First-principles data

When the initial uptake of bis(ethylcyclopentadienyl)ruthenium after the inhibitor acetic acid (100 Pa; a full layer wherever it stays) on bare TiN(100) versus amorphous Si3N4 with 4.3 NH2 and 4.3 NH per nm² (precursor at 10 Pa) is calculated with transition-state theory on r²SCAN+rVV10 (no better than guessing on published processes) (remark: this method missed its lab check on sticking probabilities; first steps on ideal surfaces, not a film's selectivity; one patch of a glass that a learned potential made; the slab has a lower form; this approach missed its lab check on selectivity; uptake on Si3N4 may be too low; uptake on TiN(100) may be too low), the log10 of the uptake rate on TiN(100) over that on Si3N4 (150 °C) is -4.4, the log10 of the uptake rate on TiN(100) over that on Si3N4 (250 °C) is -3.5 and the log10 of the uptake rate on TiN(100) over that on Si3N4 (350 °C) is -2.8.